r2SCAN gives La3Pd2Sn3 (space group Cmcm) an electrons per atom (filled shells, La 5d) of 2.0, a band centre from the Fermi level (filled shells, La 5d) of -2.03 eV, an electrons per atom (filled shells, La 4f) of 0.2, a band centre from the Fermi level (filled shells, La 4f) of -1.43 eV, an electrons per atom (filled shells, Pd 4d) of 9.3 and a band centre from the Fermi level (filled shells, Pd 4d) of -2.99 eV.

r2SCAN predicts that Sc4Zn3Ga (space group R-3m) has an electrons per atom (filled shells, Ga 4p) of 3.0 and a band centre from the Fermi level (filled shells, Ga 4p) of -2.27 eV.

r2SCAN predicts that cubic Sn2Sc6O (space group Fm-3m, #225) has an electrons per atom (filled shells, O 2p) of 5.0 and a band centre from the Fermi level (filled shells, O 2p) of -6.82 eV.

r2SCAN gives orthorhombic CdNiMgLa (space group Cmc2_1, #36) an electrons per atom (filled shells, Cd 4d) of 9.9 and a band centre from the Fermi level (filled shells, Cd 4d) of -8.82 eV.

r²SCAN+U predicts that tetragonal UCs2Br5Cl (space group I4mm, #107) has an electrons per atom (filled shells, Cs 5p) of 6.0, a band centre from the valence band top (filled shells, Cs 5p) of -7.46 eV, an electrons per atom (filled shells, U 6d) of 2.3, an electrons per atom (filled shells, U 5f) of 2.8, a band centre from the valence band top (filled shells, U 5f) of -0.75 eV and an electrons per atom (filled shells, Br 4p) of 5.4.

r²SCAN+rVV10 gives Y5AlTe4 (space group I4/m) an electrons per atom (filled shells, Y 4d) of 2.1, a band centre from the Fermi level (filled shells, Y 4d) of -2.95 eV, an electrons per atom (filled shells, Al 3p) of 2.6, a band centre from the Fermi level (filled shells, Al 3p) of -1.29 eV, an electrons per atom (filled shells, Te 5s) of 1.6 and a band centre from the Fermi level (filled shells, Te 5s) of -12.67 eV.

r2SCAN gives orthorhombic Au2Ba6As (space group Pnnm, #58) an electrons per atom (filled shells, Ba 5p) of 6.0, a band centre from the Fermi level (filled shells, Ba 5p) of -14.53 eV, an electrons per atom (filled shells, Au 5d) of 9.9, a band centre from the Fermi level (filled shells, Au 5d) of -4.75 eV, an electrons per atom (filled shells, As 4s) of 1.9 and a band centre from the Fermi level (filled shells, As 4s) of -9.79 eV.

r2SCAN predicts that Rh7Pd (space group Fm-3m) has an electrons per atom (filled shells, Rh 4d) of 8.1, a band centre from the Fermi level (filled shells, Rh 4d) of -2.99 eV, an electrons per atom (filled shells, Pd 4d) of 9.1 and a band centre from the Fermi level (filled shells, Pd 4d) of -3.76 eV.

r2SCAN gives SnGe3O8 (space group Immm) an electrons per atom (filled shells, Sn 5s) of 0.6, a band centre from the valence band top (filled shells, Sn 5s) of -7.19 eV, an electrons per atom (filled shells, Sn 5p) of 0.9, a band centre from the valence band top (filled shells, Sn 5p) of -4.55 eV, an electrons per atom (filled shells, Ge 4s) of 0.6 and a band centre from the valence band top (filled shells, Ge 4s) of -8.31 eV.

r2SCAN predicts that tetragonal BeOs4Ti5 (space group P4/mmm, #123) has an electrons per atom (filled shells, Ti 3d) of 2.8, a band centre from the Fermi level (filled shells, Ti 3d) of -2.67 eV, an electrons per atom (filled shells, Os 5d) of 7.0 and a band centre from the Fermi level (filled shells, Os 5d) of -3.19 eV.

r2SCAN predicts that low-temperature monoclinic BiPO4 has an electrons per atom (filled shells, Bi 6s) of 1.9, a band centre from the valence band top (filled shells, Bi 6s) of -7.85 eV, an electrons per atom (filled shells, Bi 6p) of 1.2, a band centre from the valence band top (filled shells, Bi 6p) of -4.34 eV, an electrons per atom (filled shells, P 3p) of 1.0 and a band centre from the valence band top (filled shells, P 3p) of -5.01 eV.

r²SCAN+rVV10 predicts that C10H16Cl2N2O4 (space group P21/c) has an electrons per atom (filled shells, C 2p) of 2.6, a band centre from the valence band top (filled shells, C 2p) of -5.82 eV, an electrons per atom (filled shells, H 1s) of 0.5, a band centre from the valence band top (filled shells, H 1s) of -5.71 eV, an electrons per atom (filled shells, O 2p) of 4.6 and a band centre from the valence band top (filled shells, O 2p) of -3.77 eV.

r²SCAN+rVV10 predicts that triclinic C28H40B2N8Ni (space group P-1, #2) has an electrons per atom (filled shells, N 2p) of 3.3, a band centre from the valence band top (filled shells, N 2p) of -5.75 eV, an electrons per atom (filled shells, H 1s) of 0.7, a band centre from the valence band top (filled shells, H 1s) of -5.56 eV, an electrons per atom (filled shells, Ni 3d) of 8.5 and a band centre from the valence band top (filled shells, Ni 3d) of -1.23 eV.

r²SCAN+rVV10 gives monoclinic BiRb2CsBr6 (space group P2_1/c, #14) an electrons per atom (filled shells, Cs 5p) of 6.0, a band centre from the valence band top (filled shells, Cs 5p) of -6.82 eV, an electrons per atom (filled shells, Rb 4p) of 6.0, a band centre from the valence band top (filled shells, Rb 4p) of -9.29 eV, an electrons per atom (filled shells, Bi 6s) of 2.0 and a band centre from the valence band top (filled shells, Bi 6s) of -9.09 eV.

r2SCAN gives tetragonal Y4Si2O7S3 (space group I4_1/amd, #141) an electrons per atom (filled shells, S 3p) of 4.8 and a band centre from the valence band top (filled shells, S 3p) of -1.67 eV.

r2SCAN gives rhombohedral Au7Pd2Ca3 (space group R-3m, #166) an electrons per atom (filled shells, Pd 4d) of 9.6, a band centre from the Fermi level (filled shells, Pd 4d) of -2.33 eV, an electrons per atom (filled shells, Au 5d) of 9.7 and a band centre from the Fermi level (filled shells, Au 5d) of -4.84 eV.

r2SCAN predicts that orthorhombic Ga5AuRh6 (space group Cmmm, #65) has an electrons per atom (filled shells, Rh 4d) of 8.4, a band centre from the Fermi level (filled shells, Rh 4d) of -2.67 eV, an electrons per atom (filled shells, Au 5d) of 9.6, a band centre from the Fermi level (filled shells, Au 5d) of -4.72 eV, an electrons per atom (filled shells, Ga 4s) of 1.0 and a band centre from the Fermi level (filled shells, Ga 4s) of -7.75 eV.

r²SCAN+rVV10 predicts that C16H32CoN2O16P4 (space group P-1) has an electrons per atom (filled shells, C 2p) of 2.9, a band centre from the valence band top (filled shells, C 2p) of -5.24 eV, an electrons per atom (filled shells, P 3p) of 1.1, a band centre from the valence band top (filled shells, P 3p) of -7.32 eV, an electrons per atom (filled shells, O 2p) of 4.9 and a band centre from the valence band top (filled shells, O 2p) of -5.14 eV.

r2SCAN gives orthorhombic Cu5Ni6Si (space group Cmmm, #65) an electrons per atom (filled shells, Ni 3d) of 9.0, a band centre from the Fermi level (filled shells, Ni 3d) of -1.78 eV, an electrons per atom (filled shells, Cu 3d) of 9.7, a band centre from the Fermi level (filled shells, Cu 3d) of -2.90 eV, an electrons per atom (filled shells, Si 3p) of 3.1 and a band centre from the Fermi level (filled shells, Si 3p) of -5.00 eV.

r²SCAN+U gives orthorhombic Cu3NaF6 (space group Cmmm, #65) an electrons per atom (filled shells, Cu 3d) of 9.4, a band centre from the Fermi level (filled shells, Cu 3d) of -3.89 eV, an electrons per atom (filled shells, F 2p) of 5.7 and a band centre from the Fermi level (filled shells, F 2p) of -5.85 eV.

r2SCAN predicts that tetragonal CuNi3Sc2Si4 (space group P-4m2, #115) has an electrons per atom (filled shells, Si 3p) of 3.2 and a band centre from the Fermi level (filled shells, Si 3p) of -3.92 eV.

r²SCAN+rVV10 gives monoclinic Sn2PbRb2S4 (space group C2/m, #12) an electrons per atom (filled shells, Rb 4p) of 6.0, a band centre from the valence band top (filled shells, Rb 4p) of -11.83 eV, an electrons per atom (filled shells, Pb 6s) of 2.0, a band centre from the valence band top (filled shells, Pb 6s) of -7.47 eV, an electrons per atom (filled shells, Pb 6p) of 1.5 and an electrons per atom (filled shells, Sn 5s) of 1.6.

r2SCAN gives monoclinic Sn4La2Ca3 (space group P2_1/c, #14) an electrons per atom (filled shells, La 5d) of 2.0, a band centre from the valence band top (filled shells, La 5d) of -1.82 eV, an electrons per atom (filled shells, La 4f) of 0.1, a band centre from the valence band top (filled shells, La 4f) of -1.08 eV, an electrons per atom (filled shells, Sn 5s) of 1.5 and a band centre from the valence band top (filled shells, Sn 5s) of -7.06 eV.

r2SCAN gives orthorhombic BaNH11B2 (space group Pnma, #62) an electrons per atom (filled shells, H 1s) of 0.9 and a band centre from the valence band top (filled shells, H 1s) of -2.64 eV.

r2SCAN gives NaAl2O2(PO4) (space group C2/c) an electrons per atom (filled shells, Al 3p) of 0.7, a band centre from the valence band top (filled shells, Al 3p) of -4.18 eV, an electrons per atom (filled shells, P 3p) of 1.1, a band centre from the valence band top (filled shells, P 3p) of -5.94 eV, an electrons per atom (filled shells, O 2p) of 5.1 and a band centre from the valence band top (filled shells, O 2p) of -2.99 eV.

r2SCAN gives orthorhombic Ga3ZnAg4 (space group Immm, #71) an electrons per atom (filled shells, Ag 4d) of 9.8, a band centre from the Fermi level (filled shells, Ag 4d) of -5.36 eV, an electrons per atom (filled shells, Zn 3d) of 10, a band centre from the Fermi level (filled shells, Zn 3d) of -7.78 eV, an electrons per atom (filled shells, Ga 4s) of 1.3 and a band centre from the Fermi level (filled shells, Ga 4s) of -6.15 eV.

r2SCAN gives orthorhombic Ga6ZnSr5S15 (space group Ama2, #40) an electrons per atom (filled shells, Zn 3d) of 10, a band centre from the valence band top (filled shells, Zn 3d) of -5.46 eV, an electrons per atom (filled shells, Ga 4s) of 0.9, a band centre from the valence band top (filled shells, Ga 4s) of -7.60 eV, an electrons per atom (filled shells, Ga 4p) of 1.8 and an electrons per atom (filled shells, S 3p) of 4.9.

r2SCAN gives cubic Zn2TiMg (space group Fm-3m, #225) an electrons per atom (filled shells, Ti 3d) of 3.4, a band centre from the Fermi level (filled shells, Ti 3d) of -1.74 eV, an electrons per atom (filled shells, Zn 3d) of 10 and a band centre from the Fermi level (filled shells, Zn 3d) of -7.77 eV.

r2SCAN gives Ti2Pt2Cu2InAl (space group P-4m2) an electrons per atom (filled shells, In 5s) of 1.2, a band centre from the Fermi level (filled shells, In 5s) of -6.85 eV, an electrons per atom (filled shells, In 5p) of 2.7, a band centre from the Fermi level (filled shells, In 5p) of -3.57 eV, an electrons per atom (filled shells, Al 3p) of 2.7 and a band centre from the Fermi level (filled shells, Al 3p) of -3.80 eV.

r²SCAN+U+rVV10 predicts that MnGe2F6 (space group C2/c) has an electrons per atom (filled shells, Mn 3d) of 5.1, a band centre from the valence band top (filled shells, Mn 3d) of -1.88 eV, an electrons per atom (filled shells, Ge 4s) of 1.6, a band centre from the valence band top (filled shells, Ge 4s) of -4.08 eV, an electrons per atom (filled shells, Ge 4p) of 1.0 and a band centre from the valence band top (filled shells, Ge 4p) of -3.40 eV.

r²SCAN+rVV10 gives monoclinic TlKRb2Cl6 (space group P2_1/c, #14) an electrons per atom (filled shells, Tl 6p) of 1.3, an electrons per atom (filled shells, Cl 3p) of 5.6 and a band centre from the valence band top (filled shells, Cl 3p) of -0.69 eV.

r²SCAN+rVV10 gives orthorhombic SnSb (space group Cmcm, #63) an electrons per atom (filled shells, Sb 5p) of 3.3 and a band centre from the Fermi level (filled shells, Sb 5p) of -2.96 eV.